compound  space group  case  theory  calculated band gap [eV]  observed
zinc tantalate  P42/mnm, No. 136  [001] axis strained uniaxially by -3%  HSE06  4.51  unstrained ZnTa2O6 (Pbcn): band gap 4.36 eV
VInF3  Pm-3m  -3% biaxial strain in the (111) plane  HSE06  2.32  -
Ga3N2As  P3m1  -  HSE06  0.00  -
PbHf3O8  P-43m, No. 215  -  LDA  2.39  -
CaBaLi2Sb2  P-3m1, No. 164  -  HSE06  0.87  -
Ca2LiNaSbP  Pm, No. 6  -  PBEsol  1.12  -
SnHgMg2  Fm-3m, No. 225  -  HSE06  0.00  -
iron tetrachloride  Cmmm, No. 65  -  r²SCANh  0.84  -
HfNCl  Pmmn  -  r²SCAN50  6.07  HfNCl (β, R-3m): band gap 3.5 eV (indirect, approximate)
Nb2S  P4/nmm  +3% uniaxial strain along [110]  HSE06+D3(BJ)  0.00  -
ScYSrTe4  P2/m, No. 10  +0.8% biaxial strain parallel to (001)  QSGW  1.68  -
Al3Ru2  I4/mmm, No. 139  [100] axis strained uniaxially by +1%  LDA  0.00  -
In2AgCuS2Se2  P1, No. 1  -  mBJ  0.71  -
TiSi2C3  P3m1  on the lattice of TaSi2C3  LAK  1.46  -
Na2CsSbS4  I-42m, No. 121  -  HSE06  3.58  -
Sr3AsP  Pmmn, No. 59  -  evGW@r²SCAN  1.41  -